With HSE, we obtain for a neutral missing tungsten atom in C14 Be₂W (36-atom cell) a DOS near E_F (about ±0.4 eV) of 0.183 states/eV per atom. Calculations on a neutral missing zirconium atom in monoclinic ordered Zr₀.₂₅Ti₀.₇₅Si₀.₈₇₅Ge₀.₁₂₅ [Cm] (32-atom cell) with r²SCAN yield a mean radial shift ⟨Δr⟩ of the defect's first neighbours (negative if inward) of -0.110 angstrom and a largest displacement magnitude among host-lattice atoms of 0.184 angstrom.